According to PBEsol, TlAgGeF6 (space group F-43m) has a mass density of 5.487 g cm⁻³, an average nearest-neighbor distance ⟨dNN⟩ of 2.018 angstrom, a cell parameter a of 8.452 angstrom and an average of the 6 shortest interatomic distances from the Ag site of 2.403 angstrom.
According to HSE06+D3(BJ), C20H14N2S6 (space group P2_1/c) (at 3 GPa) has a calculated minimum direct energy gap of 1.315 eV.
At the r2SCAN level, Ni2YC2 (space group Fddd) shows an electronic DOS in a window of about ±0.2 eV centered on the Fermi energy of 0.456 states/eV per atom.
At the PBEsol level, Al2In3B3P8 (space group P222) (+1% biaxial strain in the (010) plane) shows a calculated minimum direct energy gap of 0.515 eV.